Simulation summary

| Compound | Space group | System | Functional | Heat of solution of Cu [eV] | Heat of solution of Cu at saturation [eV] | Change of volume by one atom of Cu [Å³] |
|---|---|---|---|---|---|---|
| MnGe₂ | I4/mcm, no. 140 | single copper impurity atom | DFT (r2SCAN) | 0.12 | 0.17 | 2.5 |